When tetragonal MnNa2O6Os in I4/m is calculated with r2SCAN+U, the magnitude of the spin contribution to the manganese magnetic moment in the presence of SOC is 3.29 μB, the magnitude of the spin contribution to the osmium magnetic moment in the presence of SOC is 0.19 μB and the total spin magnetic moment with spin-orbit coupling is 3.50 μB per formula unit.

When monoclinic CrKSe4Sn in Pm is calculated with r2SCAN+rVV10, the magnitude of the spin contribution to the chromium magnetic moment in the presence of SOC is 2.90 μB.

We ran r2SCAN+rVV10 on MnMo6Te6 in C2/m and found that its magnitude of the spin contribution to the manganese magnetic moment in the presence of SOC is 4.33 μB and its total spin magnetic moment with spin-orbit coupling is 4.80 μB per formula unit.

When Ni2PaRuO8 in Cmmm is calculated with r2SCAN+U, the magnitude of the spin contribution to the nickel magnetic moment in the presence of SOC is 1.63 μB, the magnitude of the spin contribution to the ruthenium magnetic moment in the presence of SOC is 0.45 μB and the total spin magnetic moment with spin-orbit coupling is 2.89 μB per formula unit.